First-principles data

Task: estimate the DFT (r2SCAN) result for Hf3C2O (P-3m1).
Answer: calculated density 12.87 g/cm³, ⟨d_NN⟩ 2.257 Å, a-axis lattice constant 3.277 Å, lattice parameter c 7.982 Å and average nearest-neighbor distance at the 6-coordinate O site 2.399 Å

Q: What does DFT (r2SCAN) give for Ta2Li (P21/m)?
A: The calculated density is 11.38 g/cm³, the ⟨d_NN⟩ is 2.683 Å, the a-axis lattice constant is 2.683 Å, the b is 4.746 Å, the lattice parameter c is 8.459 Å and the β (conventional cell) is 90.91 °.

Q: What does DFT (r2SCAN) give for Pd2GeSi (Fm-3m)?
A: The calculated density is 8.805 g/cm³, the ⟨d_NN⟩ is 2.678 Å, the a-axis lattice constant is 6.185 Å and the average nearest-neighbor distance at the 8-coordinate Pd site is 2.678 Å.

Q: What does DFT (r2SCAN) give for RhAg5 (P4/mmm)?
A: The calculated density is 10.69 g/cm³, the ⟨d_NN⟩ is 2.829 Å, the a-axis lattice constant is 2.831 Å, the lattice parameter c is 12.45 Å and the average nearest-neighbor distance at the 12-coordinate Ag site is 2.874 Å.

Q: What does DFT (r2SCAN) give for In3PAs2 (P63mc)?
A: The calculated density is 5.277 g/cm³, the ⟨d_NN⟩ is 2.601 Å, the a-axis lattice constant is 4.262 Å, the lattice parameter c is 21.02 Å and the average nearest-neighbor distance at the 4-coordinate In site is 2.616 Å.

Q: What does DFT (r2SCAN) give for magnesium polonide (F-43m)?
A: The calculated density is 5.253 g/cm³, the ⟨d_NN⟩ is 2.882 Å, the a-axis lattice constant is 6.657 Å and the average nearest-neighbor distance at the 4-coordinate Mg site is 2.882 Å.
In experiments on MgPo (NiAs type, P63/mmc), the density is 6.7 g/cm³ (calculated from lattice parameters).

Task: estimate the DFT (r2SCAN) result for MgCdZn2Te4 (P-42m).
Answer: calculated density 5.133 g/cm³, ⟨d_NN⟩ 2.703 Å, a-axis lattice constant 6.281 Å, lattice parameter c 6.378 Å and average nearest-neighbor distance at the 4-coordinate Te site 2.735 Å

Task: estimate the DFT (r2SCAN) result for GeTiO4 (Pmc21) (remark: doubtful: two programs disagree under PBEsol).
Answer: calculated density 3.998 g/cm³ and lattice parameter c 4.921 Å

Q: What does DFT (r2SCAN) give for HgCu2S2Te (P3m1)?
A: The calculated density is 6.517 g/cm³, the ⟨d_NN⟩ is 2.363 Å, the a-axis lattice constant is 3.870 Å, the lattice parameter c is 20.41 Å and the average nearest-neighbor distance at the 4-coordinate Cu site is 2.355 Å.

Q: What does DFT (r2SCAN) give for In2SMoO8 (Cmmm)?
A: The calculated density is 6.112 g/cm³, the ⟨d_NN⟩ is 1.824 Å, the a-axis lattice constant is 6.496 Å, the b is 6.679 Å, the lattice parameter c is 6.081 Å and the average nearest-neighbor distance at the 6-coordinate S site is 1.729 Å.

Q: What does DFT (r2SCAN) give for Ra4SbP3H4 (R3m)?
A: The calculated density is 5.370 g/cm³, the ⟨d_NN⟩ is 2.009 Å, the a-axis lattice constant is 10.38 Å, the lattice parameter c is 11.16 Å and the d_avg (Sb site to first-shell neighbours) is 1.737 Å.

Task: estimate the DFT (r2SCAN) result for Fe2MnCo5Al4 (I4/mmm).
Answer: calculated density 6.623 g/cm³, ⟨d_NN⟩ 2.470 Å, a-axis lattice constant 4.047 Å, lattice parameter c 17.43 Å, mean Co–neighbor distance (8 nearest neighbors) 2.478 Å and mean Mn–neighbor distance (8 nearest neighbors) 2.559 Å

Task: estimate the DFT (r2SCAN) result for LaScIn2N4 (Cmmm).
Answer: calculated density 7.072 g/cm³, ⟨d_NN⟩ 2.335 Å, a-axis lattice constant 6.830 Å, b 9.550 Å, lattice parameter c 3.380 Å and average nearest-neighbor distance at the 6-coordinate La site 2.517 Å

Q: What does DFT (r2SCAN) give for gallium orthoniobate (I-4m2)?
A: The calculated density is 5.155 g/cm³, the ⟨d_NN⟩ is 1.967 Å, the a-axis lattice constant is 3.826 Å, the lattice parameter c is 9.972 Å and the average nearest-neighbor distance at the 6-coordinate Ga site is 2.004 Å.

Task: estimate the DFT (PBEsol) result for HgAl2Te4 (I-4).
Answer: calculated density 5.728 g/cm³, ⟨d_NN⟩ 2.663 Å, a-axis lattice constant 6.129 Å, lattice parameter c 11.80 Å and average nearest-neighbor distance at the 4-coordinate Hg site 2.823 Å
As measured, it has a density of 5.81 g/cm³ (defect chalcopyrite, structure assignment uncertain) and a = 6.004, c = 12.11 Å (defect chalcopyrite (uncertain), 298 K).

Task: estimate the DFT (r2SCAN) result for La2NiAs2 (I4/mmm).
Answer: calculated density 6.046 g/cm³, ⟨d_NN⟩ 2.515 Å, a-axis lattice constant 4.305 Å, lattice parameter c 14.42 Å and d_avg (As site to first-shell neighbours) 2.231 Å

Task: estimate the DFT (PBEsol) result for Ca2HgNP (P4/mmm).
Answer: calculated density 5.590 g/cm³, ⟨d_NN⟩ 2.445 Å, a-axis lattice constant 4.761 Å, lattice parameter c 4.268 Å and average nearest-neighbor distance at the 12-coordinate P site 3.254 Å

Q: What does DFT (r2SCAN) give for Al3PAs2 (P3m1)?
A: The calculated density is 3.280 g/cm³, the ⟨d_NN⟩ is 2.417 Å, the a-axis lattice constant is 3.958 Å, the lattice parameter c is 19.53 Å and the average nearest-neighbor distance at the 4-coordinate As site is 2.445 Å.

Task: estimate the DFT (r2SCAN) result for Ag2Mg2In2TeSe5 (P1).
Answer: calculated density 4.926 g/cm³, ⟨d_NN⟩ 2.593 Å, a-axis lattice constant 7.461 Å, b 7.484 Å, lattice parameter c 7.509 Å and average nearest-neighbor distance at the 4-coordinate Mg site 2.623 Å

Task: estimate the DFT (PBEsol) result for Sr2IrRuFe2Sn4 (C222).
Answer: calculated density 8.087 g/cm³, ⟨d_NN⟩ 2.738 Å, a-axis lattice constant 6.095 Å, b 11.64 Å, lattice parameter c 6.106 Å and average nearest-neighbor distance at the 4-coordinate Sn site 2.583 Å

Q: What does DFT (r2SCAN) give for PtAu (P63/mmc)?
A: The calculated density is 19.92 g/cm³, the ⟨d_NN⟩ is 2.814 Å, the a-axis lattice constant is 2.814 Å, the lattice parameter c is 9.532 Å and the min. NN distance for Au is 2.814 Å.

Task: estimate the DFT (PBEsol) result for Ag4Br3Cl (Amm2).
Answer: calculated density 4.993 g/cm³, ⟨d_NN⟩ 2.594 Å, a-axis lattice constant 4.373 Å, b 10.53 Å, lattice parameter c 10.21 Å and mean Cl–neighbor distance (4 nearest neighbors) 2.570 Å

Q: What does DFT (r2SCAN) give for Cs5AuCl4 (I4/mmm)?
A: The calculated density is 3.794 g/cm³, the ⟨d_NN⟩ is 3.500 Å, the a-axis lattice constant is 4.989 Å, the lattice parameter c is 35.29 Å and the average nearest-neighbor distance at the 6-coordinate Cl site is 3.522 Å.

Task: estimate the DFT (r2SCAN) result for Ba4SbAs3O14 (C2/m).
Answer: calculated density 6.261 g/cm³, ⟨d_NN⟩ 1.982 Å, a-axis lattice constant 10.73 Å, b 10.25 Å, lattice parameter c 7.489 Å and β (conventional cell) 133.9 °

Q: What does DFT (r2SCAN) give for Cs4HFBr2 (P2/m)?
A: The calculated density is 3.873 g/cm³, the ⟨d_NN⟩ is 3.248 Å, the a-axis lattice constant is 8.173 Å, the b is 4.722 Å, the lattice parameter c is 8.357 Å and the β (conventional cell) is 109.0 °.

Task: estimate the hybrid DFT (HSE06) result for CsCdCuSe2 (Cmme).
Answer: calculated density 5.016 g/cm³, ⟨d_NN⟩ 2.649 Å, a-axis lattice constant 6.787 Å, b 14.74 Å, lattice parameter c 6.177 Å and average nearest-neighbor distance at the 4-coordinate Cd site 2.701 Å

Task: estimate the HSE06+D3 result for In2Te2BrI (Cm).
Answer: calculated density 4.855 g/cm³, ⟨d_NN⟩ 2.668 Å, a-axis lattice constant 16.11 Å, b 4.390 Å, lattice parameter c 7.529 Å and β (conventional cell) 117.3 °

Task: estimate the DFT (r2SCAN) result for CrPt2Ni2 (C2/m) (remark: not the ground state).
Answer: calculated density 14.12 g/cm³, ⟨d_NN⟩ 2.594 Å, a-axis lattice constant 8.247 Å, b 3.782 Å, lattice parameter c 5.859 Å and β (conventional cell) 133.9 °

Q: What does DFT (r2SCAN) give for Cd5S2Se2Te (Imm2)?
A: The calculated density is 5.298 g/cm³, the ⟨d_NN⟩ is 2.619 Å, the a-axis lattice constant is 4.340 Å, the b is 4.340 Å, the lattice parameter c is 30.35 Å and the average nearest-neighbor distance at the 4-coordinate Cd site is 2.650 Å.

Task: estimate the DFT (r2SCAN) result for TaMnIrNi (Pmmm).
Answer: calculated density 14.71 g/cm³, ⟨d_NN⟩ 2.665 Å, a-axis lattice constant 3.731 Å, b 3.805 Å, lattice parameter c 3.871 Å and average nearest-neighbor distance at the 12-coordinate Ta site 2.689 Å

Q: What does DFT (r2SCAN) give for Hf2TiGeO8 (Cmmm)?
A: The calculated density is 7.476 g/cm³, the ⟨d_NN⟩ is 1.946 Å, the a-axis lattice constant is 6.553 Å, the b is 6.647 Å, the lattice parameter c is 6.175 Å and the average nearest-neighbor distance at the 6-coordinate Ti site is 1.986 Å.

Q: What does DFT (r2SCAN) give for BaCaB2O5 (C2)?
A: The calculated density is 3.802 g/cm³, the ⟨d_NN⟩ is 1.609 Å, the a-axis lattice constant is 6.871 Å, the b is 9.368 Å, the lattice parameter c is 3.788 Å and the β (conventional cell) is 92.06 °.
As measured, BaCaB2O5 (P21/c) has a density of 3.759 g/cm³ (single crystal, calculated from X-ray cell, X-ray diffraction).